When Si2S [P63/mmc] is calculated with r2SCAN+D4, the net spin moment is 0.0 μB per atom. When Ti$_{2}$SiN [#166] is calculated with r²SCAN, the net spin moment is 0.0 μB per atom. We ran r²SCAN on CrGeTaN$_{4}$ [#91] and found that its net spin moment is 0.0 μB per atom. When PaBeCSb [#129] is calculated with r²SCAN, the net spin moment is 0.0 μB per atom. When Zr$_{3}$SeS$_{5}$ [#8] is calculated with r2SCAN+rVV10, the net spin moment is 0.0 μB per atom. We ran r²SCAN on BeGeAs2 [Pmc21] and found that its net spin moment is 0.0 μB per atom. We ran r2SCAN+U on Mg$_{4}$Ni$_{6}$Ge$_{2}$AsO$_{16}$ [#160] (remark: the magnetic order is undecided) and found that its net spin moment is 0.0 μB per atom. When Ti$_{2}$Ni$_{2}$In [#127] is calculated with r²SCAN, the net spin moment is 0.0 μB per atom.